{"compound": "CsAgNpS3", "space_group": "Cmcm", "system": "at 300 K", "method": "r2SCAN+rVV10", "lattice thermal conductivity κ_L in the a direction [W m-1 K-1]": 3.9, "lattice thermal conductivity along the b axis [W m-1 K-1]": 1.0, "c-axis phonon thermal conductivity k_ph [W m-1 K-1]": 2.8}
{"compound": "Ge2Se3", "space_group": "R-3m, rhombohedral", "system": "at T = 300 K", "method": "r2SCAN+rVV10", "remark": "metallic, and in good metals electrons carry most of the heat; the lattice part leaves out scattering by electrons, so may be too high", "κ_L [W m-1 K-1]": 2.9, "isotopically pure lattice thermal conductivity [W m-1 K-1]": 2.9, "phonon thermal conductivity κ_ph in grains of size 100 nm [W m-1 K-1]": 2.3, "phonon thermal diffusivity D_ph [mm²/s]": 1.6, "volumetric heat capacity at constant volume [MJ/(m³ K)]": 1.80, "heat-capacity-weighted anharmonic linewidth (% of frequency)": 2.5}